Computed values

polar dissociation of an isolated ReOCl molecule to ReCl⁺ and O⁻ by electron impact by CCSD(T)//ωB97X-D3(BJ) (remark: not checked against measurements; some of this molecule's thresholds have a large triples correction; includes a large, rough spin-orbit shift) -> thermochemical threshold energy at 0 K 13.15 eV
Mn at the Σ27 (115)[1-10] symmetric tilt grain boundary in fcc Cu, one solute atom per 1.00 nm² by r2SCAN meta-GGA (remark: only its sign was checked against measurements) -> Rice-Wang change in the work of separation per solute atom (negative if embrittling) (solute at its most stable site on either fracture surface) 0.03 eV, change in the work of separation per area (solute at its most stable site on either fracture surface) 0.00 J/m²